Calculated properties

Calculations on rhombohedral Sn2CSi in R3m, rhombohedral with DFT (PBEsol) (remark: doubtful) yield a density of states within about 0.2 eV of the Fermi level of 0.384 states/eV per atom. With DFT (r2SCAN), we obtain for trigonal NbHf2SiC4 in P3m1, trigonal a volume of 14.1 Å³ per atom. With hybrid DFT (HSE06), we obtain for trigonal VCrC in P3m1, trigonal a density of states within about 0.2 eV of the Fermi level of 0.396 states/eV per atom, a mean Fermi velocity of 4.921 10⁵ m/s, a shear modulus (Hill average) of 162.4 GPa, a Young's modulus (Hill average) of 407.3 GPa, an elastic constant C11 of 559.6 GPa and an elastic constant C12 of 126.4 GPa. With MACE-MPA-0 (machine-learned potential), we obtain for Ga4SiO8 in C2/m a volume of 10.9 Å³ per atom. Calculations on monoclinic CaMg3Se4 in Cm, monoclinic (uniaxial [010] strain of -2.4%) with r2SCAN+D3(BJ) yield an energy relative to the unstrained cell of 1.992 meV/atom and a uniaxial stress, positive in tension of -0.975 GPa. Calculations on La4O4TeS in Cmmm (+1.6% biaxial strain in the (100) plane, other dimensions held) with DFT (r2SCAN) yield a lowest optical phonon at the zone centre (negative if imaginary) of 26.89 cm⁻¹, a mean electronic relative permittivity of 5.602 and a long-wavelength refractive index (mean over directions) of 2.367. With DFT (r2SCAN), we obtain for monoclinic ordered W0.625Mo0.375 in Pm, monoclinic a lattice constant a of 5.037 Å, a lattice constant b of 5.060 Å, a lattice constant c of 5.037 Å, a density of 15.61 g/cm³, a mean distance to the nearest neighbour of 2.594 Å and a β of the conventional cell of 90.01 °. Calculations on antifluorite Mg2C (-1.5% isotropic strain within the (001) plane) with vdW-DF3-opt1 yield an energy relative to the unstrained cell of 6.496 meV/atom and a mean in-plane stress, positive in tension of -4.604 GPa. In the lab, CdSiP2 (chalcopyrite, I-42d) at ambient pressure shows a band gap of 2.2 eV (298 K). With M11-L, we obtain for CdSiP2 chalcopyrite (at 2 GPa) a computed band gap of 1.79 eV. Calculations on tetragonal Nb4GaSi in I422, tetragonal with MACE-MPA-0 (machine-learned potential) yield a shear modulus (Hill average) of 94.82 GPa, a Young's modulus (Hill average) of 249.0 GPa, an elastic constant C11 of 325.8 GPa, an elastic constant C12 of 183.5 GPa, an elastic constant C13 of 173.0 GPa and an elastic constant C33 of 293.6 GPa. With hybrid DFT (HSE06), we obtain for orthorhombic ordered In1.5Al0.5NP in Amm2, orthorhombic a volume of 18.7 Å³ per atom. Calculations on monoclinic Au3BiSe4 in C2/m, monoclinic with DFT (PBEsol) yield a formation energy of -0.09 eV per atom.